Calculated properties

LaGa$_6$ in Cmcm
functional: DFT (r2SCAN)
volume: 20.4 Å³ per atom

Y$_3$B$_{10}$Se$_2$ in I4/mmm, treated as non-magnetic
functional: DFT (r2SCAN)
volume: 13.1 Å³ per atom

TeS$_2$ (tellurium disulfide) in P$\bar{3}$m1
functional: rev-vdW-DF2
volume: 24.3 Å³ per atom

Sr3Ga3Ge2TaO14 in P321
functional: hybrid DFT (HSE06)
volume: 13.7 Å³ per atom